LAK ΔSCF on r2SCAN geometries gives an O atom (neighbours Ga at 1.85 Å (which has 4 O), Zn at 2.00 Å (4 O), In at 2.06 Å (4 O); 2.88 Å from the defect) at interstitial H (charge -1; as H on metal; nearest metals Zn at 1.7 Å, In at 1.9 Å, Ga at 3.1 Å, Ga at 3.4 Å and Zn at 3.4 Å) in InGaZnO₄ (amorphous, low density, 5.53 g/cm³) (remark: not checked against measurements; a learned potential made the glass; usually not the lowest form at this charge; without the cell's charged background, about 0.2 eV higher per unit of positive charge) an O 1s XPS binding energy shift vs. the mean over O atoms in the defect-free film of -0.49 eV.